DFT results

When a free-standing (101) film of 6 cation layers cut from tetragonal (P42/nmc) Hf0.5Zr0.5O2 (indexed on a 3.6 × 3.6 × 5.2 Å cell, Hf and Zr in alternate planes, bare, doped with 1 Si for Hf per 45 Å² cell, dopants in the middle layers) is calculated with PBEsol on r2SCAN+rVV10 geometries (remark: not checked against measurements), the solution energy with α-cristobalite consumed and monoclinic HfO2 released is 0.674 eV per Si and the absolute change in vacuum-level offset upon doping is 0.07 eV.
We ran one-shot HSE06 on r2SCAN+rVV10 orbitals and geometries on a freestanding (001)-oriented HfO2 thin film 6 cation layers thick, cut from the ferroelectric orthorhombic Pca2_1 phase (polar axis along c, 1×2 supercell (52 Å²) with 2 OH⁻ adsorbed on the positive surface and 2 H⁺ on the negative, 1 Si substituting for Hf in the negative surface's outermost cation layer) (remark: not checked against measurements; includes a lasting rearrangement of the host) and found that its solution energy with α-cristobalite consumed and monoclinic HfO2 released is -0.831 eV per Si.